We ran optB88-vdW//rev-vdW-DF2 on the reaction Ru(C2H5)Cp(CO)2* + O* → Ru(C2H4)Cp(CO)2* + OH* on Ru(0001) precovered with 5.0 O per nm² (periodic surface cell of 1.59 square nanometres) (remark: the same calculation in rev-vdW-DF2 missed its lab check on clean surfaces' barriers; the clean surface's cell may differ in width) and found that its ΔΔE_TS (covered − clean, each vs. gas phase) is 1.12 eV. When the reaction Mo((CH3)3CN)2(N(CH3)2)2* → Mo((CH3)3CN)(N(CH3)2)2* + (CH3)3CN* on Mo(110) precovered with 9.1 O per nm² (periodic surface cell of 1.75 square nanometres) is calculated with rev-vdW-DF2 (remark: this method missed its lab check on clean surfaces' barriers; the clean surface's cell may differ in width), the ΔΔE_TS (covered − clean, each vs. gas phase) is 1.64 eV. We ran r2SCAN+rVV10//rev-vdW-DF2 on the reaction Ir(EtCp)(chd)* → Ir(cyclo[CH2CHCHCHCHCH])(EtCp)* + H* on Ir(111) precovered with 7.4 O per nm² (1.61 nm² cell, chd: 1,3-cyclohexadiene) (remark: the same calculation in rev-vdW-DF2 missed its lab check on clean surfaces' barriers; it binds differently on the clean surface) and found that its ΔΔE_TS (covered − clean, each vs. gas phase) is 0.02 eV. When scission of surface-bound RhCl(PF3)2 into surface-bound RhCl(PF3) and PF3 on Rh(111) predosed with Cl to 6.4 atoms/nm² (in-plane cell area 1.57 nm²) is calculated with RPBE//rev-vdW-DF2 (remark: the saddle has no imaginary mode on a rigid slab; the saddle is mainly another motion than the bond's breaking), the ΔΔE_TS (covered − clean, each vs. gas phase) is 2.85 eV.